At the r2SCAN+rVV10 level, gallium(III) antimonide (space group I4/mmm) shows a volume of 23.3 Å³/atom. At the r2SCAN, at 300 K with vibrations level, spinel nickel orthogermanate shows a volume at 300 K with vibrations by r2SCAN of 10.03 Å³ per atom. According to r2SCAN, the (10-14) surface of Ba3In4O9 (space group R32) has a surface energy of 1.04 J/m2. At the optB86b-vdW level, MnSbSe4 (space group C2/m) shows a formation energy of -0.31 eV/atom.